Calculated properties

Task: estimate the HSE06 result for an O vacancy holding one H in amorphous InGaZnO4 (mean over 3 sites with 3 In + 1 Ga around the site) (remark: a learned potential made the glass; not checked against measurements; in r2SCAN it would probably ionise first at some sites).
Answer: lowest E$_m$ for one H jump from metal to metal, charge +1 1.89 eV